First-principles data

At the rev-vdW-DF2 level, CH3C adsorbed on Rh(100) (1.16 nm² cell) (remark: a forced packing, past saturation) shows a mean energy of formation per adsorbate from CH4(g) and H2(g) at 11.2 per nm² of 1.80 eV and a mean energy of formation per adsorbate from CH4(g) and H2(g) at 12.0 per nm² of 2.14 eV.
According to PBEsol on rescaled r2SCAN geometries, a free-standing 3.11 nm thick (110) film of CuAl2 (I4/mcm) (29 atomic layers, both faces Al-terminated and cut 1.35 Å above the next Al layer, with 4.9 O atoms/nm² adsorbed in an ordered layer on the top face) (remark: this method missed its lab check on elements' work functions) has a mean work function φ (upper and lower surfaces) of 4.37 eV.
According to r2SCAN, GaAlAs2 (P-4m2) with Si on 12.5% of the Ga sites (1.4×10²¹ cm⁻³) (ordered alloy, periodic array of neutral dopants, at the undoped r2SCAN lattice, no spin-orbit coupling) (remark: not checked against measurements; the sampled k-points may miss some valleys) has an electron Fermi energy (EF − Ec) with the donors replaced by host atoms and their electrons compensated by jellium of 0.548 eV.
According to HSE06, Mg on C's site next to a vacancy of C in C (Fd-3m) (charge -1, spin 3/2, about C2h symmetry, nucleus: C with 4 C at 1.50 to 1.55 Å, 1.5 Å from the atom with the most spin, mean of 4 alike) (remark: the ground state is unsure) has a ¹³C isotropic hyperfine parameter a_iso of -4.47 MHz, a ¹³C anisotropic hyperfine parameter b (A∥ = a + 2b) of 0.61 MHz, a spin density integrated over the atom's Voronoi cell of 0.003 electrons, a net s-electron spin within the atom's projector augmented-wave sphere of -0.002 electrons and an integrated p spin density inside the atomic PAW sphere of -0.003 electrons.
At the harmonic transition-state theory on RPBE//rev-vdW-DF2 level, the bond scission of adsorbed Si3H8 that gives SiH3SiH2* and SiH3* on the Si-terminated (110) surface of Mo5Si3 (remark: it probably has a faster way to split; only an estimate, as no saddle converged; a reactant or product has no intact minimum) shows a log₁₀(k_−1/s⁻¹), reverse step, per site with θ = 1 for each reacting adsorbate, T = 300 °C of -3.9.
According to HSE06, the yttrium–zirconium complex (Y_{Al}–Zr_{Al}) in AlN (aluminum nitride) (charge -1, spin 1, about Cs symmetry, nucleus: Al with 4 N at 1.86 to 1.94 Å, 3.31 Å from the atom with the most spin) (remark: sensitive to the k-mesh; the isotropic part lacks core polarization) has an isotropic hyperfine parameter a for ²⁷Al of 4.66 MHz and a ²⁷Al dipolar hyperfine coupling b (A∥ = a_iso + 2b) of 0.32 MHz.
According to DD-PBE0 on HSE06 geometries, C on B's site next to C on B's site in h-BN (P63/mmc) (at the measured lattice, charge +1, spin 1/2, about C2v symmetry, nucleus: N with 1 C at 1.39 Å and 2 B at 1.47 to 1.48 Å, 1.39 Å from the atom with the most spin, mean of 2 alike) has a ¹⁴N isotropic hyperfine coupling constant of -3.44 MHz, a ¹⁴N dipolar HFCC A_dip (A∥ = A_iso + 2A_dip) of 1.83 MHz, a ¹⁴N NQCC of 2.68 MHz and a spin density integrated over the atom's Voronoi cell of 0.031 electrons.
At the RPBE ΔSCF on r2SCAN+rVV10 geometries level, an N atom (in C6H14N; bonded to 2 C, and to 2 W of the surface) of the adsorbed product of the step SiH3(NiPr2) → SiH3* + NiPr2* on uncovered (110) face of tungsten (coverage 0.88 per nm²) (remark: its lab check passed, but had no case like this; the product may have lower forms) shows a N 1s BE (vs. EF, one-point calibration to experiment) of 398.38 eV.
At the HSE06+D3(BJ)//r2SCAN+rVV10 level, a single Zn adatom on bare Ge(100), with buckled dimers (p(2×2)) (unreacted with the surface) (remark: the same calculation in r2SCAN+rVV10 missed its lab check) shows an energy required to remove the adatom from the surface to vacuum as a free atom of 1.09 eV.
At the binary-encounter-Bethe (BEB) theory on Hartree-Fock orbitals with an ωB97M-V threshold level, gaseous Cr(CO)5(NH3) (name: amminepentacarbonylchromium) (remark: not checked against measurements; its ionization threshold is unsure) shows a σ_ion (total, electron impact, 8 eV) of 0.171 Å², a σ_ion (total, electron impact, 10 eV) of 0.829 Å², a σ_ion (total, electron impact, 12 eV) of 1.48 Å², a σ_ion (total, electron impact, 15 eV) of 2.31 Å², a σ_ion (total, electron impact, 20 eV) of 4.90 Å² and a σ_ion (total, electron impact, 30 eV) of 11.0 Å².
According to r2SCAN+rVV10, a single Mo adatom at an A step (with a square microfacet) of Mg(0001) (remark: this method missed its lab check on metal adatoms; the adatom is metastable, as it's lower once it enters or rearranges the surface) has an E_ads at the step foot (vs. free atom, negative = bound) of -2.604 eV.
At the r2SCAN+rVV10 level, TaCl5 on GaN(0001) with the top Ga atoms 75% OH- and 25% H2O-covered (coverage 0.95 per nm², intact) (remark: the slab has an unscreened polarization field; the surface is metastable, as it has a lower form; a bond of the surface opens) shows an energy cost of deforming the surface to its adsorbed geometry of 2.84 eV, a deformation energy of the adsorbate of 1.93 eV, an E_int between the deformed adsorbate and surface of -6.68 eV, a dispersion component of the adsorption energy from the nonlocal correlation functional of -0.55 eV, an adsorption-induced change in zero-point energy of 0.03 eV and a largest harmonic wavenumber of the adsorbed species of 365 cm^-1.
At the HSE06 level, the strontium–titanium complex (Sr_{Zr}–Ti_{Zr}) in monoclinic zirconia (in its lowest form at each charge) (remark: the pair may not be bound; not checked against measurements) shows a (3-/2-) level relative to the valence band maximum of 4.40 eV, a dε(-2/-3)/dP, referenced to the VBM of 18 meV/GPa and a rate of change with pressure of EC − ET for the (-2/-3) level of -22 meV/GPa.
According to HISS, an O vacancy near the amorphous SiO2/β-Ga2O3(-201) interface (6.1 Å into the β-Ga2O3 from interface 2, at a site bonded to 4 Ga) (remark: one site in one model; a metastable level in HSE06; the same calculation in HSE06 missed its lab check) has an ε(+1/0) above the β-Ga2O3 valence band maximum of 3.30 eV.
At the HSE06 level, the lanthanum–tantalum complex (La_{Zr}–Ta_{Hf}) in HfZrO4 (HZO) (#7) (polar orthorhombic phase, Hf and Zr in alternate (001) planes, charge +1, spin 1/2, about C1 symmetry, nucleus: Ta with 7 O at 1.93 to 2.24 Å, part of the defect, 5.12 Å from the atom with the most spin) (remark: transition-metal guests' couplings missed their lab check; a lower, rearranged state exists; the PAW potential made test molecules' isotropic parts too large; the isotropic part lacks core polarization; in a test radical the isotropic part was over 25% off the all-electron value) shows an isotropic hyperfine coupling constant of ¹⁸¹Ta of -1.00 MHz.
According to harmonic transition-state theory on r2SCAN+rVV10//rev-vdW-DF2, the reaction Hf(NH2)Cp2Cl2* → Hf(HCl)Cp2(NH)Cl* on Hf/N-terminated HfN(100) (remark: the same calculation in rev-vdW-DF2 missed its lab check on barriers; an adsorbate's ring lies on the surface, and has nearly left its metal; the path's real top is probably higher; only an estimate, as no saddle converged) has a log10 of the rate constant of the forward reaction in s⁻¹ at 200 °C of -14.5, a log10 of the rate constant of the forward reaction in s⁻¹ at 300 °C of -9.7, a log10 of the rate constant of the forward reaction in s⁻¹ at 400 °C of -6.4 and a log10 kb(300 °C) in s⁻¹, backward reaction of 2.3.
According to r2SCAN+rVV10//rev-vdW-DF2, the TaF* to Ta* + F* step over Al-terminated Al3Ta(110) pre-covered by C at 9.3 per nm² (1.4 nm² cell) (remark: the same calculation in rev-vdW-DF2 missed its lab check on clean surfaces' barriers; the layer has a lower arrangement that the search missed; the barrier may be too high, as the path starts above the reactants' lowest state; the saddle has no imaginary mode on a rigid slab; the surface itself rearranges; counts from the reactant's rearranged layer; the top may be too high, as its layer is in a higher form than the reactant's; the search may have missed a lower arrangement of the layer; may include a further rebuilding of the surface; the barrier may be too low, as DFT didn't follow the whole path) has an ETS(covered) − ETS(clean), both relative to the gas phase of -1.65 eV.
At the RPBE ΔSCF on r2SCAN+rVV10 geometries level, an O atom (in OH; bonded to H, and to 3 Co of the surface) of the adsorbed product of the step H2O → OH* + H* (H2O dissociates at a bond to H) on bare Co(0001) (coverage 1.19 per nm²) (remark: not checked against measurements; the product may have lower forms) shows an O 1s BE shift from O with 2 bonded H neighbors in H2O vapor (WF of the adsorbate-free surface added) of -3.55 eV.
At the harmonic transition-state theory on r2SCAN+rVV10//rev-vdW-DF2 level, the reaction CH3CH2OH* → CH3CHOH* + H* on Ru(0001) precovered with 1.3 cod per nm² (1.59 nm² cell, cod: 1,5-cyclooctadiene) (remark: the same calculation in rev-vdW-DF2 missed its lab check on clean surfaces' barriers) shows a log10 of the rate constant of the forward reaction in s⁻¹ at 200 °C of 5.5, a log10 of the rate constant of the forward reaction in s⁻¹ at 300 °C of 6.7, a log10 of the rate constant of the forward reaction in s⁻¹ at 400 °C of 7.5 and a log₁₀(k_−1/s⁻¹), reverse step, per site with θ = 1 for each reacting adsorbate, T = 300 °C of 4.4.
According to HSE06 ΔSCF on r2SCAN+rVV10 geometries, an N atom (in C2H10N3Si; bonded to 2 H and N) of the adsorbed product of the step N-SiH(NMe2)2* + N2H4 → N-SiH(NMe2)(NHNH2)* + HNMe2 (earlier: SiH(NMe2)3 binds at N-H and loses NMe2 as HNMe2) on (0001)-oriented β-Si3N4 with surface concentrations of 6.0 × 10¹⁴ NH2/cm² and 6.0 × 10¹⁴ NH/cm² (coverage 0.67 per nm²) (remark: not checked against measurements; the product may have lower forms) has a N 1s core-level shift (CLS) from the line of N with bonds to 2 H and to N in gas-phase N2H4 of -2.17 eV.
At the PBEsol ΔSCF on r2SCAN geometries level, an Al atom (bonded to 1 Cl at 2.24 Å and 8 Ti at 2.66 to 3.20 Å; bonded to the added Cl; 0.3 Å into the electrode from the electrode's outer plane) at Cl on O's site (1.9 Å into the amorphous HfO2 from the electrode's outer plane) in a stack of metal-insulator-metal stack (amorphous HfO2, Ti3AlC(001) electrodes) (remark: atoms' shifts narrowly missed their lab check; one small model of the interface; the stack's own moments are left out; the frozen core made Al's shifts 12% off in test molecules) shows an Al 2p core-level shift (CLS) referenced to the mean binding energy within the electrode in the absence of the defect of 0.40 eV, an Al 2p binding energy shift due to initial-state effects, relative to the line averaged over the electrode interior before the defect is introduced of 0.48 eV and an Al 2p final-state shift vs. the mean peak position in the electrode interior in the absence of the defect of -0.08 eV.
According to r2SCAN, an O atom (bonded to 3 In and 1 Zn; 2.84 Å from the defect) at interstitial H (charge -1; as H on metal; nearest metals Zn at 1.6 Å, Zn at 1.6 Å, In at 2.9 Å, In at 2.9 Å and In at 3.2 Å) in amorphous In-Zn oxide (In:Zn = 1:1) (remark: not checked against measurements; a learned potential made the glass; usually not the lowest form at this charge; includes a lasting rearrangement of the glass; without the cell's charged background, about 0.2 eV higher per unit of positive charge; with the core hole its sign may differ) has an initial-state oxygen 1s core-electron binding energy minus its mean value in the film without defects of 0.08 eV and an initial-state O 1s core-level shift (CLS) from the same atom's binding energy in the pristine structure of -0.08 eV.
According to PBE0-D3(BJ)/SMD//B3LYP-D4, the aqueous cleavage of the Zr-O bond of Zr(OH)3-OZr(OH)3 (a cluster model of ZrO2) by NH2OH (by its O) (3 further explicit waters, etchant at 1 mol/L, a path on which the metal first binds the new group) (remark: this method missed its lab check; the change with temperature is unreliable; the metal has fewer neighbors than in many solids, so may react far more easily than its film; the metal may hold too few waters; ωB97M-V's barriers on metals are below measured ones; forms with a further bridge, which can be much lower, were left out) has a base-10 logarithm of the per-bond Eyring rate in s⁻¹ at 80 °C and an etchant concentration of 1 mol L⁻¹ of 6.2.
According to LAK on r2SCAN geometries, a Ga atom (bonded to 4 O; 3.21 Å from the defect) at interstitial H (charge +1; as a hydroxyl; nearest metals Zn at 2.6 Å, In at 2.6 Å, In at 2.7 Å, Zn at 2.9 Å and Ga at 3.2 Å) in amorphous InGaZnO4 generated with a cooling rate of 270 K/ps (remark: such values missed their lab check; a learned potential made the glass; includes a lasting rearrangement of the glass) has a C_Q(⁷¹Ga) of 11.4 MHz.